MgO in Fm-3m, Mn_Mg, defect charge +2, spin moment 3 μ_B, phonon-electron scattering not included / r2SCAN + T-matrix and Boltzmann transport (remark: this method missed its lab check on dopants that give free carriers; the defect's scattering is probably a little low; leaves out scattering by the defect's spin or reorientation) / defect concentration for a 10% reduction in lattice thermal conductivity at 300 K: 4.9e+19 cm^-3 / defect concentration for a 50% reduction in lattice thermal conductivity at 300 K: 8.9e+20 cm^-3
Cu native-oxide surrogate, Cu2O(100) with 5.6 bridging OH per square nanometer, reaction [C6H6N]* + MoCl5 → Cl* + [C6H6N]MoCl4 at a full inhibitor layer of aniline (bound by aniline + OH* → C6H6N* + H2O; 4.2 per nm²), 1.43 nm² supercell, gas pressure 10 Pa / transition-state theory on r2SCAN+rVV10 (remark: not checked against measurements; a surface atom is drawn up, over an unknown barrier; from a constrained structure, not a true saddle; in the adsorbed product the ligand only bridges to the surface; its electronic state is in doubt; other bonds change too; with estimated vibrations) / lg(k_rev/s⁻¹), T = 400 °C: 6.1
alpha-Ga2O3 in R-3c, Ta on Ga's site, in the growth that favours it most, with chemical potentials relative to the elements of -2.61 eV for Ta and -0.17 eV for Ga / r2SCAN with HSE06 band edges + a polaron self-interaction correction (remark: not checked against measurements) / formation energy at the VBM for charge state +1: -1.95 eV
gas-phase DEA reaction MoSCl4 + e⁻ → MoSCl3 + Cl⁻ / ωB97M-V//ωB97X-D3(BJ) (remark: not checked against measurements) / thermochemical threshold at 0 K: -1.61 eV
4H-SiC in P63mc, Pb_C, 4H structure, uncharged defect at the h site of the C sublattice, mean over all directions / r2SCAN + T-matrix and Boltzmann transport (remark: this method missed its lab check) / phononic thermal conductivity at 300 K with 1 × 10¹⁷ defects per cubic centimeter: 424 W m-1 K-1 / lattice component of the thermal conductivity at 300 K with 1 × 10¹⁸ defects per cm³: 397 W m-1 K-1 / k_L (300 K, defect conc. 1e19 cm⁻³): 291 W m-1 K-1 / lattice thermal conductivity κ_L (300 K, 1e20 defects/cm³): 122 W m-1 K-1
amorphous Ga-Zn-O with Ga:Zn = 1:1, Zn atom (bonded to 4 O; 3.76 Å from the defect) at an O vacancy holding two H (charge +2; as one H on metal and a hydroxyl; the missing O was bonded to 2 Ga and 2 Zn; nearest metals Ga at 1.8 Å, Zn at 2.6 Å, Zn at 2.9 Å, Ga at 3.0 Å and Zn at 3.1 Å) / LAK on r2SCAN geometries (remark: such values missed their lab check; a learned potential made the glass; the sign means little, as η is near 1) / electric quadrupole interaction constant C_Q(⁶⁷Zn): 28.2 MHz
gas-phase reaction WBr5 + NH3 → WBr4(NH2) + HBr / PBE0-D3(BJ) (remark: not checked against measurements; spin-orbit coupling is treated only roughly; the barrier from the reactants' complex may be much higher) / ΔH^‡ at 298 K for one step, referenced to isolated reactants: 19.1 kJ mol⁻¹ / ΔS^‡ of the elementary step at 298 K and 1 bar, vs. separated reactants: -147 J/(mol K)
clean (2 × 1) Si(001) surface, band of the antisymmetric C-H stretch of CH3 bonded to Si (2 modes per cell) at the reacting site after the step SiH3CH3(g) → SiH2CH3* + H* (at the two atoms of one dimer (bare Si and bare Ge)), 2.4 nm² surface cell / rev-vdW-DF2 (remark: not checked against measurements; the product may have lower forms) / infrared intensity per cell for polarization perpendicular to the surface: 2.8 km/mol
β-Si3N4, Al_i / DD-RSH-CAM (remark: a lower state may be missing; a charge may not be stable; this method missed its lab check) / charge-state transition level (2+/3+) referenced to the VBM: 2.11 eV / charge-state transition level (2+/3+) under the CBM: 4.77 eV / charge-state transition level (1+/2+) referenced to the VBM: 2.22 eV / charge-state transition level (1+/2+) under the CBM: 4.66 eV
P substituting for one Mo atom at a depth of 4.6 Å in Mo(100) / rev-vdW-DF2 / P height above the topmost atoms of the clean surface: -4.59 Å / distance of P from the ideal lattice position: 0.01 Å / P–Mo nearest-neighbour distance: 2.67 Å / atoms-in-molecules (AIM) charge of phosphorus: -0.88 e / maximal displacement magnitude among host atoms: 0.06 Å
Si4O5N2 on Si(001), Si dangling bond (backed by three Si, a model of the Pb1 centre) near the interface, 1.0 Å into the Si from interface 2, total charge 0, reaction: Si• + H2 → Si-H + H / r2SCAN+rVV10 (remark: one path at one site in one model; the released atom ends up bonded, not free; the same calculation in HSE06 missed its lab check) / forward reaction barrier: 0.94 eV / activation energy of the reverse reaction: 0.47 eV / ΔE_rxn: 0.46 eV
LaB2C2 in P4/mbm, r2SCAN lattice parameters and atomic positions / hybrid DFT (HSE06) / resistivity–mean free path product for transport along a, constant-λ approximation: 14.5 ×10⁻¹⁶ Ω m² / ρ₀λ product along c (constant mean free path approximation): 24.8 ×10⁻¹⁶ Ω m² / ρ×λ figure of merit (constant mean free path, from the isotropic average of the conductivity tensor): 16.9 ×10⁻¹⁶ Ω m²
an extra Tl atom in amorphous InGaZnO4, mean over cells' lowest sites / PBEsol on r2SCAN geometries (remark: not checked against measurements; a learned potential made the glass; charge or spin leaves the guest in some cells; this method may prefer other sites; a charge between them is left out, as it didn't stay on the guest) / charge-state transition level (1+/3+) referenced to the VBM: 0.26 eV
O vacancy with added F near the amorphous SiO2/amorphous InGaZnO4 interface, 5.6 Å from interface 1 on the amorphous SiO2 side / DFT (r2SCAN) (remark: one site in one model; not checked against measurements) / fluorine binding energy with respect to interstitial F 3.8 Å into amorphous SiO2 (positive = bound), Fermi level in the middle of the amorphous InGaZnO4 band gap: 3.20 eV / F dissociation energy to interstitial F 3.8 Å into a-SiO2, E_F at the CBM of a-InGaZnO4: 3.20 eV
Si(001)/SiO2/Al2O3 stack, Al atom (bonded to 6 O at 1.87 to 2.02 Å; 0.9 Å into the amorphous Al2O3 from the SiO2/Al2O3 interface nearest the channel's lower face) in a stack / HSE06 ΔSCF (remark: atoms' shifts narrowly missed their lab check; one small model of the interface; the frozen core made Al's shifts 12% off in test molecules) / ΔBE(Al 2p) vs. the amorphous Al2O3 interior mean: 0.29 eV
non-crystalline In2O3, O atom (bonded to 4 In at 2.18 to 2.34 Å), melt-quench model no. 3, without defects / HSE06 on r2SCAN geometries (remark: such values missed their lab check; a learned potential made the glass) / ¹⁷O NMR quadrupolar coupling parameter C_Q: 2.14 MHz
unmodified anatase TiO2(101), etch step *Ti + *OH + HCl(g) → *Ti-Cl + H2O(g) (HCl turning OH into H2O; once the site has reacted with 1 HCl), 1.16 nm² supercell / transition-state theory on RPBE//r2SCAN+rVV10 (remark: not checked against measurements; the barrier may be largely the molecule's release from another site; the products lie above the transition state) / log10 of the rate of passing over the activation barrier in s⁻¹ per available site, gas reactant at 1 Torr, 25 °C: -3.9 / log10 of the rate of passing over the activation barrier in s⁻¹ per available site, gas reactant at 1 Torr, 250 °C: -1.1 / log10 of the rate of passing over the activation barrier in s⁻¹ per available site, gas reactant at 1 Torr, 600 °C: 0.4
scission of SiF2I* into SiFI* and F* on the (100) face of the δ phase of Ni2Si terminated by Ni (axes b < a < c) / r2SCAN+rVV10//rev-vdW-DF2 (remark: not checked against measurements; a bond is so stretched that an adsorbate may be little more than its pieces; an adsorbate has partly split) / energy change of the surface reaction, each species adsorbed on its own: 0.64 eV
surface reaction AlHF_ads → AlF_ads + H_ads on single-crystal Ru(0001) / rev-vdW-DF2 (remark: this method puts whole depositions too far uphill) / energy change of the surface reaction, each species adsorbed on its own: -0.08 eV
tantalum cluster (n = 3) on a bare TiC(100) substrate, energetically preferred 3D or upright adsorption geometry / r2SCAN+rVV10 / d_min(Ta-Ta) in the cluster: 2.59 Å / shortest interatomic distance to C in the surface: 2.16 Å / overall charge state of the cluster from Bader charge analysis: 1.54 e / Hirshfeld net spin population N↑ − N↓ of the cluster: 2.6 Bohr magnetons / metal–support adhesion energy of the whole cluster, with the free cluster held in its adsorbed shape (positive if bound): 7.39 eV
interstitial-type O defect near the boundary of non-crystalline Al2O3 on non-crystalline InGaZn4O7, depth 0.6 Å in a-InGaZn4O7 from interface 2, coordination: 1 In + 1 O + 1 Zn (q = 0), 1 Al + 2 In + 1 Zn (q = -2) / TASK (remark: one site in one model; a metastable level in HSE06; the glass itself may hold the carrier; not converged with the cell's size; the same calculation in HSE06 missed its lab check) / trap energy E_T − E_V for the 0/-1 transition, with respect to the a-InGaZn4O7 valence band: 0.64 eV / trap energy E_T − E_V for the -1/-2 transition, with respect to the a-InGaZn4O7 valence band: 0.42 eV
Mg-doped wurtzite Al0.75Sc0.25N with 6.25% cation substitution and compensating N vacancies on 2.08% of N sites, zero external stress, random alloy modelled by one Al33Sc12Mg3N47 SQS / HSE06 on r2SCAN+rVV10 geometries (remark: this method missed its lab check) / calculated E_gap (counting any defect levels): 2.38 eV
the gas-phase dissociation W(OMe)2 → W(OMe) + OCH3 / PBE0-D3(BJ)//ωB97X-D3(BJ) (remark: not checked against measurements; a ground state's spin is unsure) / BDE(0 K): 5.05 eV
H-passivated Si(001)-(2×1), reaction Si3H8(g) + H* → Si2H5* + SiH4(g) (exchange with a surface group; the molecule's Si atom gives one of its own H atoms to the leaving group, and takes the surface's) at a surface Ge atom next to Ge, 2.36 nm² supercell / r2SCAN+rVV10 (remark: not checked against measurements) / activation barrier from the adsorbed state: 1.80 eV / TS energy vs. separated reactants: 1.37 eV / energy barrier of the reverse surface reaction, from adsorbed products: 2.08 eV / energetic span of the reaction path, desorption included (largest rise from any state to a later one): 1.80 eV